Calculated properties

Q: What does r²SCAN give for Cs3PrN2 in P-1?
A: The volume per atom is 57.8 A^3/atom.

Q: What does r2SCAN+U give for Ni3O5Si in R-3m?
A: The calculated smallest direct band-gap energy E_g,dir is 3.37 eV.